Computed values

When Ga on Si's site at the Si core of the Lomer edge dislocation in SiC (F-43m) (Burgers vector 1/2⟨110⟩, line along ⟨110⟩, glide plane (001), core structure: 5/7 ring, one defect per 12.3 Å of line) is calculated with DFT-r2SCAN (remark: the crystal between the cell's cores is strongly sheared), the distance from Ga to its nearest atom (at the core, charge -1) is 2.03 Å, the Löwdin charge of Ga (at the core, charge -1) is 0.50 e, the distance of its best site from the core's centre (charge -1) is 1.9 Å and the excess Voronoi volume of its best site in the clean core (charge -1) is 14.5 %.